DFT results

Compound, Symmetry, Functional, Effective density of valence states at 300 K [per cm³], Distance to the next valence band of its spin [eV], Distance to the valence top of the other spin [eV]
CsMgMoCl6, P312, r2SCAN+U+rVV10, 4.9e+20, 0.04, 1.01
C4H12N2NiO6S2, P21/c, r2SCAN+rVV10, 1.9e+20, 0.00, 0.48
NiCr2O4, I41/amd, r2SCAN+U, 5.4e+19, 0.35, 0.44
NaCrSi2O6, C2/c, r2SCAN+U, 2.4e+20, 0.00, 1.06